[scalar-relativistic MP2] O–Cd pair (neutral atoms, isolated), lowest state found, E(AB) − E(A) − E(B) (remark: not checked against measurements): interaction energy (0.2 Å apart) = 7265.9 eV, interaction energy (0.25 Å apart) = 4498.6 eV, interaction energy (0.3 Å apart) = 2936.7 eV, interaction energy (0.35 Å apart) = 2018.6 eV, interaction energy (0.4 Å apart) = 1447.7 eV, interaction energy (0.45 Å apart) = 1061.2 eV
[scalar-relativistic MP2] Ar–Ca pair (neutral atoms, isolated), lowest state found, E(AB) − E(A) − E(B) (remark: not checked against measurements): interaction energy (0.5 Å apart) = 835.9 eV, interaction energy (0.6 Å apart) = 512.3 eV, interaction energy (0.7 Å apart) = 334.9 eV, interaction energy (0.8 Å apart) = 215.8 eV, interaction energy (0.9 Å apart) = 139.3 eV, interaction energy (1 Å apart) = 93.74 eV
[scalar-relativistic CCSD(T)] K–Sc pair (neutral atoms, isolated), lowest state found, E(AB) − E(A) − E(B) (remark: not checked against measurements): interaction energy (0.5 Å apart) = 879.1 eV, interaction energy (0.7 Å apart) = 334.0 eV, interaction energy (0.8 Å apart) = 206.8 eV, interaction energy (0.9 Å apart) = 131.4 eV, interaction energy (1 Å apart) = 89.85 eV, interaction energy (1.1 Å apart) = 63.87 eV
[scalar-relativistic LDA] an isolated pair of neutral Fe and As atoms, lowest electronic state found, relative to the separate atoms (remark: not checked against measurements): interaction energy (1.2 Å apart) = 34.32 eV, interaction energy (1.3 Å apart) = 20.08 eV, interaction energy (1.4 Å apart) = 10.61 eV, interaction energy (1.5 Å apart) = 4.675 eV, interaction energy (1.6 Å apart) = 0.998 eV, interaction energy (1.8 Å apart) = -2.438 eV
[scalar-relativistic CCSD(T)] Be–Be pair (neutral atoms, isolated), lowest state found, E(AB) − E(A) − E(B) (remark: not checked against measurements): interaction energy (0.05 Å apart) = 3516.2 eV, interaction energy (0.07 Å apart) = 2280.9 eV, interaction energy (0.1 Å apart) = 1403.5 eV, interaction energy (0.125 Å apart) = 1020.3 eV, interaction energy (0.15 Å apart) = 778.1 eV, interaction energy (0.2 Å apart) = 492.3 eV
[scalar-relativistic ωB97M-V] F–Pb pair (neutral atoms, isolated), lowest state found, E(AB) − E(A) − E(B) (remark: not checked against measurements; lacks spin-orbit coupling, which matters here): interaction energy (0.9 Å apart) = 143.4 eV, interaction energy (1 Å apart) = 90.14 eV, interaction energy (1.1 Å apart) = 55.74 eV, interaction energy (1.2 Å apart) = 32.69 eV, interaction energy (1.3 Å apart) = 17.98 eV, interaction energy (1.4 Å apart) = 8.717 eV
[scalar-relativistic r2SCAN] Ar–Cs pair (neutral atoms, isolated), lowest state found, E(AB) − E(A) − E(B) (remark: not checked against measurements): interaction energy (1.2 Å apart) = 95.22 eV, interaction energy (1.3 Å apart) = 68.12 eV, interaction energy (1.4 Å apart) = 49.63 eV, interaction energy (1.5 Å apart) = 36.40 eV, interaction energy (1.6 Å apart) = 26.83 eV, interaction energy (1.8 Å apart) = 14.69 eV
[scalar-relativistic MP2] H–Cr pair (neutral atoms, isolated), lowest state found, E(AB) − E(A) − E(B) (remark: not checked against measurements): interaction energy (0.8 Å apart) = 12.82 eV, interaction energy (0.9 Å apart) = 7.453 eV, interaction energy (1 Å apart) = 3.925 eV, interaction energy (1.1 Å apart) = 1.592 eV, interaction energy (1.2 Å apart) = 0.091 eV, interaction energy (1.3 Å apart) = -0.808 eV
[scalar-relativistic LDA] an isolated pair of neutral Al and Cl atoms, lowest electronic state found, relative to the separate atoms (remark: not checked against measurements): interaction energy (0.4 Å apart) = 1073.1 eV, interaction energy (0.45 Å apart) = 792.1 eV, interaction energy (0.5 Å apart) = 583.1 eV, interaction energy (0.6 Å apart) = 332.9 eV, interaction energy (0.7 Å apart) = 203.6 eV, interaction energy (0.8 Å apart) = 131.9 eV
[scalar-relativistic ωB97M-V] P–Ti pair (neutral atoms, isolated), lowest state found, E(AB) − E(A) − E(B) (remark: not checked against measurements): interaction energy (1 Å apart) = 70.09 eV, interaction energy (1.1 Å apart) = 43.71 eV, interaction energy (1.2 Å apart) = 27.53 eV, interaction energy (1.3 Å apart) = 17.46 eV, interaction energy (1.4 Å apart) = 10.51 eV, interaction energy (1.5 Å apart) = 5.658 eV
[scalar-relativistic CCSD(T)] Fe–Au pair (neutral atoms, isolated), lowest state found, E(AB) − E(A) − E(B) (remark: not checked against measurements): interaction energy (1.4 Å apart) = 27.17 eV, interaction energy (1.5 Å apart) = 17.17 eV, interaction energy (1.6 Å apart) = 10.25 eV, interaction energy (1.8 Å apart) = 2.763 eV, interaction energy (2 Å apart) = -0.390 eV, interaction energy (2.2 Å apart) = -1.587 eV
[scalar-relativistic MP2] an isolated pair of neutral H and Cd atoms, lowest electronic state found, relative to the separate atoms (remark: not checked against measurements): interaction energy (0.25 Å apart) = 633.3 eV, interaction energy (0.3 Å apart) = 431.9 eV, interaction energy (0.35 Å apart) = 300.6 eV, interaction energy (0.4 Å apart) = 212.3 eV, interaction energy (0.45 Å apart) = 152.2 eV, interaction energy (0.5 Å apart) = 110.9 eV
[scalar-relativistic CCSD(T)] Mn–Co pair (neutral atoms, isolated), lowest state found, E(AB) − E(A) − E(B) (remark: not checked against measurements): interaction energy (1.2 Å apart) = 20.57 eV, interaction energy (1.3 Å apart) = 12.65 eV, interaction energy (2 Å apart) = 0.659 eV
[scalar-relativistic MP2] Lu–Os pair (neutral atoms, isolated), lowest state found, E(AB) − E(A) − E(B) (remark: not checked against measurements; lacks spin-orbit coupling, which matters here): interaction energy (1.1 Å apart) = 152.3 eV, interaction energy (1.2 Å apart) = 89.83 eV, interaction energy (1.3 Å apart) = 51.96 eV, interaction energy (1.4 Å apart) = 28.76 eV
[scalar-relativistic LDA] F–Si pair (neutral atoms, isolated), lowest state found, E(AB) − E(A) − E(B) (remark: not checked against measurements): interaction energy (1.4 Å apart) = -6.281 eV
[scalar-relativistic Hartree-Fock] an isolated pair of neutral Te and La atoms, lowest electronic state found, relative to the separate atoms (remark: not checked against measurements): interaction energy (1.4 Å apart) = 81.63 eV, interaction energy (1.5 Å apart) = 58.07 eV, interaction energy (1.6 Å apart) = 41.39 eV, interaction energy (1.8 Å apart) = 20.16 eV, interaction energy (2 Å apart) = 8.358 eV, interaction energy (2.2 Å apart) = 2.100 eV